Relaxed structures from a DFT study of the reaction RuOF4* → RuF4* + O* on Ru(0001) precovered with 7.9 NH per nm²

They can include metastable forms and reference structures, such as a clean host or a free molecule. Learned potentials proposed many of the starting structures, and made any amorphous part.

A slab (H8N8Ru64), relaxed in rev-vdW-DF2 with the first 32 atoms held:
80
Lattice="10.8425 0 0 -5.4212 9.3898 0 0 0 22.5" pbc="T T F"
Ru 0 1.565 6
Ru 2.711 1.565 6
Ru 5.421 1.565 6
Ru 8.132 1.565 6
Ru -1.355 3.912 6
Ru 1.355 3.912 6
Ru 4.066 3.912 6
Ru 6.777 3.912 6
Ru -2.711 6.26 6
Ru 0 6.26 6
Ru 2.711 6.26 6
Ru 5.421 6.26 6
Ru -4.066 8.607 6
Ru -1.355 8.607 6
Ru 1.355 8.607 6
Ru 4.066 8.607 6
Ru 1.355 0.783 8.138
Ru 4.066 0.783 8.138
Ru 6.777 0.783 8.138
Ru 9.487 0.783 8.138
Ru 0 3.13 8.138
Ru 2.711 3.13 8.138
Ru 5.421 3.13 8.138
Ru 8.132 3.13 8.138
Ru -1.355 5.477 8.138
Ru 1.355 5.477 8.138
Ru 4.066 5.477 8.138
Ru 6.777 5.477 8.138
Ru -2.711 7.825 8.138
Ru 0 7.825 8.138
Ru 2.711 7.825 8.138
Ru 5.421 7.825 8.138
Ru -0.018 1.581 10.249
Ru 5.442 1.571 10.241
Ru 4.08 3.904 10.248
Ru -2.719 6.259 10.247
Ru -4.067 8.601 10.248
Ru 1.368 8.625 10.246
Ru 2.709 1.556 10.271
Ru 8.115 1.557 10.268
Ru -1.352 3.885 10.251
Ru 1.339 3.906 10.255
Ru 6.784 3.91 10.275
Ru -0.012 6.261 10.273
Ru 2.708 6.272 10.252
Ru 5.433 6.266 10.258
Ru -1.354 8.604 10.271
Ru 4.065 8.618 10.281
Ru 2.733 3.18 12.348
Ru 1.404 5.468 12.341
Ru 4.106 5.502 12.305
Ru 6.698 5.474 12.322
Ru 5.378 7.758 12.324
Ru 1.404 0.718 12.431
Ru 5.399 3.182 12.373
Ru -1.392 5.553 12.43
Ru 2.757 7.771 12.383
Ru 3.992 0.803 12.458
Ru 6.748 0.769 12.548
Ru 9.514 0.751 12.454
Ru 8.113 3.17 12.454
Ru -0.012 7.746 12.462
Ru -2.679 7.843 12.547
Ru 0.045 3.15 12.576
N 0.066 1.452 13.687
N 8.155 1.576 13.67
N 5.31 1.674 13.673
N -1.418 4.024 13.682
N 1.526 4.011 13.698
N 1.404 8.455 13.669
N 2.689 0.046 13.781
N -1.326 7.003 13.781
H 0.095 1.419 14.714
H 8.19 1.593 14.698
H 5.291 1.685 14.699
H 1.559 4.029 14.724
H -1.432 4.063 14.709
H 1.414 8.43 14.695
H 2.668 0.073 14.807
H -1.319 6.974 14.807
